Computed values

rev-vdW-DF2 gives the reaction Ir(cyclo[CCH2CH2CHCHCH2CH2CH])* → Ir* + cyclo[CCH2CH2CHCHCH2CH2CH]* on Ir(111) precovered with 3.9 O per nm² (simulation cell of 1.03 nm² in the surface plane) (remark: the saddle has no imaginary mode on a rigid slab; the layer rearranges into a higher form than its reference, and a lower one may exist; the barrier may be too low, as DFT didn't follow the whole path; DFT didn't follow the whole path) a Ir-C distance in the transition state (breaking bond) of 2.91 Å, a net Bader charge on the adsorbate in the transition state of 0.37 e and a zero-point correction to the forward barrier of -0.07 eV.